DFT results

crystal, symmetry, system, functional, result
Pt9CuSn2, "P4/mmm, no. 123", "substitutional Zn on the Pt site (site 4 of 4), 1 in 18", PBEsol, DOS near E_F (about ±0.4 eV) 0.611 states/eV per atom
Pd3Bi2S2, I213, -, HSE06, DOS near E_F (about ±0.4 eV) 0.199 states/eV per atom
Ba4N2F, "R-3m, no. 166", "substitutional O on the N site, 1 in 8", r2SCAN+rVV10, DOS near E_F (about ±0.4 eV) 0.293 states/eV per atom
Ti2CuAu3, P4mm, -, r²SCAN, DOS near E_F (about ±0.4 eV) 0.506 states/eV per atom; spin polarisation of the electronic states near the Fermi level 39.15 %; largest local spin magnetic moment μ_spin 0.455 μ_B
AgInSbS4, "Imma, no. 74", -, LDA, DOS near E_F (about ±0.4 eV) 0.322 states/eV per atom
Hf3Zr3TiN7, "I4mm, no. 107", "substitutional C on the N site (site 5 of 7), 14.3% C", r2SCAN+SOC, DOS near E_F (about ±0.4 eV) 0.321 states/eV per atom
Ru4Ir4Co, "I4/mmm, no. 139", "neutral Co-on-Ru antisite, 27-atom cell", r²SCAN, DOS near E_F (about ±0.4 eV) 0.988 states/eV per atom
Hf2Rh, "Fd-3m, no. 227", "substitutional Ta on the Hf site (6-fold site), 1 in 16", HSE12s, DOS near E_F (about ±0.4 eV) 0.662 states/eV per atom